clean (110) surface of molybdenum, one impact of a neutral 25 eV Ar atom, impact along the surface normal, target point offset 0.1 Å from the highest Mo, initial lateral distances 0.10 Å to top Mo and 1.47 Å to subsurface Mo (2.1 Å deep), substrate temperature 0 K, at the time of maximum force on the incident particle
functional: r2SCAN molecular dynamics
remark: one trajectory, not a mean
force experienced by the projectile: 67.5 eV/Å
internuclear distance between the projectile and the closest Mo atom: 1.52 Å
depth of the projectile relative to the highest host atom (positive below, negative above): -1.42 Å
projectile's kinetic energy: 2.02 eV

amorphous indium-zinc oxide (1:5 In:Zn), Zn atom (bonded to 4 O; 3.51 Å from the defect) at an O vacancy (charge 0; the missing O was bonded to 1 In and 3 Zn; nearest metals Zn at 1.5 Å, Zn at 2.0 Å, Zn at 2.4 Å, In at 2.5 Å and Zn at 3.1 Å)
functional: r2SCAN meta-GGA
remark: not checked against measurements; a learned potential made the glass; with the core hole its sign may differ
Zn 1s XPS binding energy shift (initial-state approximation) referenced to the mean of all Zn sites in the defect-free film: -0.12 eV
initial-state Zn 1s core-level binding energy shift relative to the same atom in the defect-free structure: 0.05 eV

amorphous In-Ga-Zn oxide (In:Ga:Zn = 2:1:3), Zn atom (bonded to 4 O; 3.98 Å from the defect) at interstitial H (charge -1; as a hydroxyl; nearest metals Zn at 2.4 Å, Zn at 2.5 Å, Ga at 2.5 Å, In at 2.8 Å and Ga at 3.0 Å)
functional: r2SCAN meta-GGA
remark: such values missed their lab check; a learned potential made the glass; metals trap two of the electrons, and in HSE06 such forms are almost never as stable as charge +1; includes a lasting rearrangement of the glass
⁶⁷Zn quadrupolar coupling constant C_Q: 29.8 MHz
EFG tensor asymmetry: 0.74

amorphous Ga-Zn oxide (Ga:Zn = 5:1), O atom (bonded to 2 Ga and 1 Zn; 3.80 Å from the defect) at interstitial H (charge +1; as a hydroxyl; nearest metals Ga at 2.4 Å, Zn at 2.5 Å, Ga at 3.0 Å, Ga at 3.1 Å and Ga at 3.2 Å)
functional: r2SCAN meta-GGA
remark: such values missed their lab check; a learned potential made the glass
¹⁷O quadrupole coupling C_Q (eQV_zz/h): 5.48 MHz
EFG tensor asymmetry: 0.32

otherwise clean AlAs(110), reaction Cl* → Cl(g) (desorption of a radical) at a surface Al atom, a neighbouring As bears nothing, 1.36 nm² cell
functional: r2SCAN+rVV10
d_Al-Cl of the breaking bond, before rupture: 2.12 Å

hydroxylated (001) face of monoclinic-phase ZrO₂ bearing 7.5 bridging OH groups per square nanometer, adsorbed product of the step O-H* + AlCl3 → O-AlCl2* + HCl, at a coverage of 0.93/nm²
functional: r2SCAN on r2SCAN+rVV10 geometries
remark: the product may have lower forms
vacuum level (VL) shift due to the adsorbate, referenced to the adsorbate-free surface: 0.91 eV

wurtzite gallium nitride (P6₃mc), lithium incorporated on the gallium sublattice paired with hydrogen in an interstitial position, minimum-energy configuration at every charge state
functional: DD-r2SCAN
remark: not checked against measurements
relaxation volume in charge state +1 with the Fermi level at the valence band maximum: 6.3 Å³
relaxation volume at charge +1, Fermi level at the bottom of the conduction band: 12.3 Å³
change in formation energy per unit tensile biaxial strain in the (001) plane for charge state +1 with the Fermi level at the valence band maximum: -142 meV/%
strain sensitivity of the defect formation energy under [100] uniaxial tensile stress, signed minimum over orientations (q = +1, Fermi level at VBM): -52 meV/%
max ∂E_form/∂ε for [100] uniaxial stress, tension positive, maximum taken over orientations, charge state q = +1, εF = VBM: -46 meV/%

hexagonal lanthanum oxide, V_{La}-mediated Ca_{La} diffusion, path: the lowest for long-range travel within one plane, charge -4
functional: HSE06 hybrid DFT
remark: the pair may not be bound; not checked against measurements
migration energy: 1.69 eV